Within rev-vdW-DF2, the reaction SiH3F* → SiH2F* + H* on Si-terminated MnP-type RhSi(011) (axes b < a < c) (remark: this method missed its lab check; no saddle was found on the path) is found to have an E_max(proposed path) − E(adsorbed reactant) of 0.29 eV and an apparent barrier along the proposed path, referenced to the gas-phase reactant of -0.38 eV.
Within ωB97M-V/SMD//B3LYP-D4, the second transition state in the aqueous cleavage of the In-O bond of In(OH)2(H2O)-OGa(OH)2(H2O) (a cluster model of an oxide of In, Ga, Zn or Sn, such as IGZO or ITO) by F⁻ (3 further explicit waters, etchant at 1 mol/L, a path on which the metal first binds the new group; at this point: In-O breaks) is found to have a Wiberg bond order (WBO) of the indium–oxygen bond to the leaving group of 0.09, a partial charge on the central In from IAO population analysis of 1.59 e and an intrinsic atomic orbital (IAO) charge of the departing oxygen of -0.89 e.
Within DFT-r2SCAN, 3C-SiC (space group F-43m) doped with 3.0×10²¹ cm⁻³ Sb occupying 6.25% of the C sites (neutral dopants in a periodic supercell, undoped r2SCAN lattice parameters, without SOC) (remark: not checked against measurements) is found to have a shift of the lowest split CBM level upon doping of -1.053 eV, a lowest-sublevel spectral weight of the split conduction band minimum (CBM) of 30 %, a change in energy on doping of the second-lowest level arising from the conduction band edge splitting of 0.137 eV and a Bloch spectral weight of the next-to-lowest level of the split CB edge of 66 %.
Within transition-state theory on rev-vdW-DF2//r2SCAN+rVV10 (no better than guessing on published processes), the initial uptake of MoOCl4 with no inhibitor on bare TiN(100) versus amorphous Al2O3 with 7.2 OH per nm² (precursor partial pressure 10 Pa) (remark: this method missed its lab check on sticking probabilities; first steps on ideal surfaces, not a film's selectivity; one patch of a glass that a learned potential made; the slab has a lower form; this approach missed its lab check on selectivity; uptake on TiN(100) may be too high) is found to have a log10 of the uptake rate on TiN(100) over that on Al2O3 at 250 °C of 0.0, a log10 of the uptake rate on TiN(100) over that on Al2O3 at 400 °C of 0.0 and a log10 of the uptake rate on TiN(100) over that on Al2O3 at 550 °C of 0.0.
Within DFT-r2SCAN, a substitutional fluorine impurity (F_O) in an amorphous oxide of In and Ga in the atomic ratio 1:5 (O site, d(Ga–O) = 1.80, 1.85, 1.95 Å in the defect-free cell, E_F = E_CBM, chemical potentials from ½F2 and ½O2) (remark: a learned potential made the glass; not checked against measurements; one site in one model) is found to have a charged-state formation energy (q = +1) of -0.21 eV and a charged-state formation energy (q = -1) of 0.40 eV.
the aqueous cleavage of the Si-O bond of SiF3-OB(OH)3⁻ (a cluster model of borosilicate glass) by F⁻ (plus 3 explicit H2O, etchant conc. 1 M, proceeding associatively) was studied in ωB97M-V/SMD//B3LYP-D4 (remark: this method missed its lab check; continuum solvation is poor at so high a charge), where its relative Gibbs energy of intermediate 3 (adduct, 25 °C, separated reactants = 0) equals -3.7 kJ/mol, its ΔG_TS4 relative to the sum of the isolated reactants (Si-O scission, T = 25 °C) equals 23.3 kJ/mol and its free energy of the product complex with respect to the isolated reactants at 25 °C equals -2.2 kJ/mol.
N-doped m-HfO2 (P21/c), 9.38% of anion sites substituted, with 4.69% compensating O vacancies (σ = 0, Hf32O55N6 supercell) was studied in r2SCAN+rVV10, where its ⟨ε^S⟩, static relative permittivity equals 18.2, its minimum principal value of the static relative permittivity tensor at fixed strain equals 16.1, its intermediate principal static κ at fixed strain equals 18.8 and its largest principal static ε_r at constant strain equals 19.6.
The perfect screw dislocation in GaAs in F-43m (Burgers vector 1/2⟨110⟩, line along ⟨110⟩, core structure: glide set, reconstructed with a double period, dipole array with cores 20 Å apart) was studied in DFT-r2SCAN (remark: the same calculation in HSE06 missed its lab check), where its highest occupied level relative to the bulk VBM (bulk band gap 0.96 eV) equals 0.14 eV and its lowest unoccupied level relative to the bulk VBM (bulk band gap 0.96 eV) equals 0.79 eV.
the protonolysis reaction Ga(C2H5)3(g) + CH3OH(g) → Ga(C2H5)2(CH3O)(g) + C2H6(g) was studied in CCSD(T)//ωB97X-D3(BJ), where its H(products) − H(reactants) at 298 K equals -92.2 kJ/mol.
Within r2SCAN-D4/SMD//B3LYP-D4, hydrolytic Si-O cleavage of SiF3-OB(OH)2 (a cluster representing borosilicate glass) by aqueous acid (H3O⁺) (plus 3 explicit H2O, etchant conc. 1 M, proceeding associatively) (remark: this method missed its lab check; a lower path may exist; probably too high, as the hydronium must stay beside the bond) is found to have a maximum Gibbs energy rise from the reactants or any minimum to a later transition state at 25 °C of 64.6 kJ/mol and a log10 of the reaction rate per bond in 1/s from the Eyring equation at 25 °C with 1 M etchant of 1.5.
Within DFT-HSE06, missing oxygen atom in amorphous In-Ga-Zn oxide with In, Ga and Zn in the atomic ratio 3:1:1 (mean over 3 sites with 4 In around the O site, Fermi level at the conduction band minimum, against ½O2) (remark: a learned potential made the glass; not checked against measurements; some of its traps are shallow in r2SCAN, and may ionise in a larger cell) is found to have a charged-state formation energy (q = 0) of 3.22 eV.
Within ωB97M-V/SMD//B3LYP-D4, the aqueous-phase attack of the HF2⁻ ion that cleaves the Si–N bond of Si(NH2)2(OH)-NHSiH3 (a cluster representing silicon nitride) (plus 3 explicit H2O, etchant conc. 1 M, proceeding associatively) (remark: this method missed its lab check) is found to have a Gibbs energy change ΔG for forming the prereaction complex from the separated reactants at 25 °C of 16.3 kJ/mol, a free energy of the Si–F bond-forming transition state TS1 relative to the isolated reactants at 25 °C of 38.9 kJ/mol, a relative free energy ΔG of the adduct IM1 at 25 °C (separated reactants taken as zero) of -33.8 kJ/mol, a G(INT2, adduct) − G(separated reactants) at 25 °C of 48.1 kJ/mol, a relative Gibbs energy of intermediate 3 (adduct, 25 °C, separated reactants = 0) of 8.7 kJ/mol and a free energy of the product complex with respect to the isolated reactants at 25 °C of -47.2 kJ/mol.
Within RPBE, the asymmetric 26.5° grain boundary (7 -12 4)/(-13 -6 2) (Σ19) in fluorite CoSi2 (remark: not checked against measurements) is found to have a grain boundary energy of 0.94 J m-2.
the gas-phase reaction TiCp2Me2 + H2O → TiCp2Me(OH) + CH4 was studied in transition-state theory on CCSD(T)//PBE0-D3(BJ) (remark: not checked against measurements; the barrier from the reactants' complex may be much higher), where its log10(k′/s⁻¹), with k′ the pseudo-first-order rate constant at 100 Pa co-reactant and 200 °C equals -7.3, its log10(k′/s⁻¹), with k′ the pseudo-first-order rate constant at 100 Pa co-reactant and 300 °C equals -5.8 and its log10(k′/s⁻¹), with k′ the pseudo-first-order rate constant at 100 Pa co-reactant and 400 °C equals -4.6.
Within r2SCAN+rVV10, the reaction Ga* + 3 F* + Ga(NMe2)3(g) → Ga vacancy + GaF2(NMe2)(g) + GaF(NMe2)2(g) at a top Ga atom (originally bonded to 5 F) on GaF3(01-12) at its fivefold site (2.01 nm² cell) (remark: this method missed its lab check on which materials etch) is found to have a ΔE_overall per atom removed of 4.26 eV.
Within B2GP-PLYP-D3(BJ)//ωB97X-D3(BJ), gaseous Mo(MeCp)(CO)2 (name: dicarbonyl(methylcyclopentadienyl)molybdenum) (remark: this method's mean absolute error is over its lab check's limit; a ground state's spin is unsure) is found to have an IP_ad of 6.93 eV.
S at the symmetric tilt GB in hcp Ru with boundary plane (10-11) and tilt axis [1-210] (substituted for Ru, areal solute concentration 7.6 atoms/nm²) was studied in LAK + Landauer transport (remark: the same calculation in r2SCAN missed its lab check on pure metals' clean boundaries; the solute changed the boundary's structure; may not be converged), where its additional specific resistance due to the solute equals 0.503 fΩ m², its area-normalized resistance equals 0.791 fΩ m², its mean electron reflectivity equals 56.3 % and its Landauer conductance divided by cross-sectional area equals 0.7114 ×10¹⁵ S/m².
Cl2 adsorbed on bare C54-TiSi2(001) (coverage 0.64 per nm², reacted: split into 2 × Cl (on Ti), 1 Cl-Cl bond opened) was studied in rev-vdW-DF2 (remark: not checked against measurements; the thin slab distorts; the surface is metastable, as it has a lower form), where its E_ads for reactive adsorption from the gas phase (negative if exothermic) equals -5.71 eV.
Cr on Zn's site in ZnInGaO4 in R3m (ordered model, charge +2, 2 unpaired electrons, no free-carrier scattering, 1e20 defects/cm³, averaged over directions) was studied in PBEsol (partly with r2SCAN force constants) + T-matrix and Boltzmann transport (remark: the same calculation in r2SCAN missed its lab check on dopants that give free carriers; the defect's scattering is probably a little low; leaves out scattering by the defect's spin or reorientation; the real, disordered material conducts heat much less well), where its lattice thermal conductivity (T = 300 K, boundary mean free path Λ_b = 20 nm) equals 4.73 W/(m K), its lattice thermal conductivity (T = 300 K, boundary mean free path Λ_b = 100 nm) equals 8.07 W/(m K) and its lattice thermal conductivity (T = 300 K, boundary mean free path Λ_b = 1000 nm) equals 13.7 W/(m K).
an isolated Cu⁰–Pt⁰ atom pair (energetically most favorable electronic state identified) was studied in scalar-relativistic r2SCAN, where its energy of the next electron configuration found above the lowest at 1.8 Å separation equals 0.26 eV, its energy of the next electron configuration found above the lowest at 2 Å separation equals 0.15 eV and its energy of the next electron configuration found above the lowest at 2.2 Å separation equals 0.08 eV.
An I interstitial (I_i) in W in Im-3m (lowest-energy site, I coordinated by 9 W, host W pushed off lattice sites) was studied in DFT-r2SCAN (remark: rough, from a coarse k-mesh), where its defect relaxation volume equals 32.1 Å³.
Within transition-state theory on rev-vdW-DF2//r2SCAN+rVV10 (no better than guessing on published processes), the initial uptake of RuO4 after the inhibitor diethyl sulfide (100 Pa; a full layer wherever it stays) on bare Cu(111) vs. methylated amorphous SiO2 standing in for SiOCH, σ(Si-CH3) = 2.8 nm⁻², σ(OH) = 1.4 nm⁻² (precursor partial pressure 10 Pa) (remark: this method missed its lab check on sticking probabilities; first steps on ideal surfaces, not a film's selectivity; one patch of a glass that a learned potential made; the slab may have a lower form; this approach missed its lab check on selectivity; uptake on Cu(111) is rough; uptake on SiOCH may be too low) is found to have an orders of magnitude by which uptake on Cu(111) is faster than on SiOCH at 150 °C of 13.8, an orders of magnitude by which uptake on Cu(111) is faster than on SiOCH at 250 °C of 11.9 and an orders of magnitude by which uptake on Cu(111) is faster than on SiOCH at 350 °C of 10.6.
the gas-phase dissociative ionization e⁻ + AuMe(CO) → AuMe + CO⁺ + 2 e⁻ was studied in ωB97M-V//ωB97X-D3(BJ) (remark: not checked against measurements), where its thermochemical threshold at 0 K equals 15.64 eV.
Within HSE06 on r2SCAN geometries, an O atom (bonded to 2 In and 2 Zn; 3.11 Å from the defect) at an O vacancy holding two H (charge 0; as two H on metals; the missing O was bonded to 3 In and 1 Zn; nearest metals In at 2.0 Å, In at 2.5 Å, Zn at 2.5 Å, In at 2.7 Å and In at 2.8 Å) in In-Ga-Zn oxide (amorphous, 5:1:3 metal atomic ratio) (remark: such values missed their lab check; a learned potential made the glass; includes a lasting rearrangement of the glass) is found to have an electric quadrupole coupling constant C_Q of the O-17 nucleus of 2.87 MHz.